Q: What does r2SCAN give for a neutral indium antisite on the silver site (site 3 of 6) in tetragonal Ag₁₅InSn₄ in P4/mmm, #123 (simulation box of 40 atoms)?
A: The density of states within about 0.4 eV of the Fermi energy is 0.307 states/eV per atom.

Q: What does PBEsol give for Ge substituting for Ga in Ga2Al in P4/mmm (1 in 36)?
A: The density of states within about 0.4 eV of the Fermi energy is 0.393 states/eV per atom.